* Ga$_{3}$AlP$_{4}$ (Cm, monoclinic): DFT (r2SCAN) mean distance from the P site to its 4 nearest neighbours 2.363 Å
* Al$_{6}$N$_{3}$As$_{2}$P (Cm, monoclinic): DFT (r2SCAN) mean distance from the P site to its 4 nearest neighbours 2.289 Å
* In$_{3}$Al$_{2}$GaN$_{5}$P (Cm, monoclinic): DFT (r2SCAN) mean distance from the P site to its 4 nearest neighbours 2.337 Å
* SrCaP$_{4}$O$_{8}$ (Cm, monoclinic): r²SCAN+D3(BJ) mean distance from the P site to its 4 nearest neighbours 1.851 Å
* In$_{6}$AlAs$_{2}$P$_{5}$ (Cm, monoclinic): DFT (r2SCAN) mean distance from the P site to its 4 nearest neighbours 2.544 Å
* Ga$_{2}$Al$_{2}$PSb$_{3}$ (C2, monoclinic): DFT (r2SCAN) mean distance from the P site to its 4 nearest neighbours 2.404 Å
* In$_{3}$AlP$_{4}$ (Cm, monoclinic): DFT (r2SCAN) mean distance from the P site to its 4 nearest neighbours 2.510 Å
* GaPO4 (C2/m): DFT (r2SCAN) mean distance from the P site to its 4 nearest neighbours 1.626 Å